* adsorbate-free Si(001)-(2x1), band of the Si-H stretch of SiH3 bonded to Sn (one mode per cell) at the reacting site after the step SiH4(g) → SiH3* + H* (at the two atoms of one dimer (bare Si and bare Sn)), simulation cell of 2.4 nm²: r2SCAN+rVV10 (remark: the product may have lower forms) harmonic wavenumber 2221 cm-1, anharmonic wavenumber (Morse estimate) 2144 cm-1, harmonic wavenumber with D in place of H 1603 cm-1